Compound & Symmetry & System & Functional & Remark & Result \\
\hline
Si(100)-(2×1) surface with all dimers doubly occupied by F (one per dimer atom) & - & one impact of a neutral 25 eV H atom, incident along the normal, on a line that passes 1.31 Å from Si 2.5 Å below the top and 0.63 Å from Si 3.9 Å below the top, slab at 0 K, at the moment of the greatest force on the projectile & PBEsol on r2SCAN geometries & not checked against measurements; one trajectory, not a mean & potential energy (relative to the slab at rest and the projectile far away) 18.09 eV \\
ordered PtCd0.5Zn0.5 & P4/mmm & after r2SCAN structural relaxation & LAK + Boltzmann transport with a constant mean free path & not checked against measurements & transverse orbital magnetoresistance Δρ/ρ (averaged over three axes, with field times mean free path at 100 T nm) 0.66 %; transverse orbital magnetoresistance Δρ/ρ (averaged over three axes, with field times mean free path at 1000 T nm) 22 %; longitudinal orbital magnetoresistance Δρ/ρ (averaged over three axes, with field times mean free path at 100 T nm) 0.16 %; longitudinal orbital magnetoresistance Δρ/ρ (averaged over three axes, with field times mean free path at 1000 T nm) 2.2 % \\
ordered Hf0.5Zr0.5O2 & Pc & zirconium–oxygen divacancy, polar orthorhombic phase, Hf and Zr in alternate (001) planes, charge -1, spin 1/2, on the O site with 1 Hf and 2 Zr at a mean 2.11 Å, about C1 symmetry, nucleus: Zr with 7 O at 2.07 to 2.27 Å, 3.79 Å from the atom with the most spin & DD-PBE0 on HSE06 geometries & this charge is never the stable one; the isotropic part is numerically unsure by about 3 MHz; the isotropic part lacks core polarization & isotropic ⁹¹Zr hyperfine coupling a 3.65 MHz \\
Co(0001) surface with an adatom & - & reaction CoCl2(NH3)* + NH3(g) → CoCl2(NH3)2* at the added Co atom (originally bonded to 3 Co), 1.31 nm² supercell & RPBE//r2SCAN+rVV10 & not checked against measurements; a state may be metastable & reaction energy of the ligand's uptake -0.50 eV \\
dried a-SiO2 surface (strained, exposed Si, 1.4 free OH nm⁻²) & - & band of the rock of CH3 bonded to Si (the highest in wavenumber of 3 such; 3 modes per cell) at the reacting site after the step O-H* + SiMe3(NMe2) → O-SiMe3* + HNMe2, 1.5 nm² surface cell & rev-vdW-DF2 & such values missed their lab check in r2SCAN+rVV10; one small patch, and a learned potential made the glass; the product may have lower forms & harmonic wavenumber (intensity-weighted mean) 848 cm-1 \\
freestanding HfO2 membrane with (001) faces and 6 cation layers, derived from the polar oIII polymorph (Pca2_1) & - & polar direction [001], H2O taken up on top and bottom (4 each per 26 Å² cell), faces identified by the polarization of the freshly cut slab & one-shot HSE06 on r2SCAN+rVV10 orbitals and geometries & the same calculation in r2SCAN+rVV10 missed its lab check; the film left that phase as it relaxed, and what it became depends on the search; rough, as the bare film leaves this phase & energy change from the bare film (per H2O taken up, negative if favorable) -0.889 eV \\
Mo(CO)6 adsorption complex on fully NH-terminated TiN(111), the NH sitting in the following N layer positions & - & associative (non-dissociative) adsorption at 1.08 nm⁻² & r2SCAN+rVV10 & an idealized termination & net Bader charge on the adsorbate -0.13 e; work function change on adsorption 0.54 eV \\
F-covered Mo(110) at a coverage of 7.2 F atoms/nm², starting from the clean surface & - & reaction F(g) → F(surface), 0.84 nm² supercell & rev-vdW-DF2//r2SCAN+rVV10 & r2SCAN+rVV10 missed its lab check & mean reaction energy (from zero up to this coverage) -5.26 eV \\
otherwise hydrogen-covered silicon (001)-(2×1) surface & - & reaction SiH3* + H* → SiH2* + H2(g) (elimination from an adsorbed fragment; the group's H leaves with the other site's H) at the two atoms of one dimer (Ge-SiH3 and Ge-H), 2.36 nm² supercell & transition-state theory on rev-vdW-DF2//r2SCAN+rVV10 & not checked against measurements; a spin crossing wasn't calculated & log10 of the rate constant of crossing the barrier in s⁻¹ (400 °C) -1.9; log10 of the rate constant of crossing the barrier in s⁻¹ (600 °C) 1.9; log10 of the rate constant of crossing the barrier in s⁻¹ (800 °C) 4.3; log10 of the rate constant of crossing the barrier in s⁻¹ (1000 °C) 5.9 \\
amorphous InGaZnO4 generated with a cooling rate of 3 K/ps & - & Zn atom (with a share of the trapped electrons; neighbours O at 2.01, 2.01 and 2.01 Å; nearest metal In at 2.57 Å; 4.3 Å from the defect) at interstitial H (charge -1; as a hydroxyl; nearest metals Ga at 2.4 Å, In at 2.4 Å, Zn at 2.4 Å, In at 2.7 Å and Ga at 3.4 Å) & r²SCAN & a learned potential made the glass; metals trap two of the electrons, and in HSE06 such forms are almost never as stable as charge +1; includes a lasting rearrangement of the glass & gain of s electrons in the atom's sphere (relative to the same atom without the defect) 0.06 \\
polar orthorhombic (Pca21) ZrO2 with Ce on 25% of the cation sites & - & stress-free, one quasi-random Zr24Ce8O64 cell, lowest unconstrained path found for polarization reversal in 32 formula units & r2SCAN+rVV10 & not checked against measurements; the polar phase is strongly distorted; its saddle is one of uniform reversal & switching barrier 1.5 meV per formula unit \\
gas-phase dissociative electron attachment e⁻ + ZnMe(SiMe3) → ZnMe + SiMe3⁻ & - & - & r2SCAN-D4//ωB97X-D3(BJ) & not checked against measurements & thermochemical threshold energy at 0 K 2.04 eV \\